Calculated properties

Formula	Space group	System	Theory	Remark	net magnetic moment μ [Bohr magnetons per atom]
tetragonal MoCs₂F₅	P4/mmm	under biaxial strain of +1.5% in the (001) plane	HSE	not the ground state	0.38